Computed values

chalcopyrite MgSiP2 (space group I-42d), +1.5% biaxial strain in the (001) plane by PBE -> perpendicular strain ε⊥ along the (001) normal -2.315 %